Calculated properties

Task: estimate the PBEsol result for neutral V(Sb) in rock-salt YSb (periodic cell with 32 atoms).
Answer: average outward breathing displacement of the defect's nearest neighbours 0.033 angstrom and maximum host-atom displacement 0.033 angstrom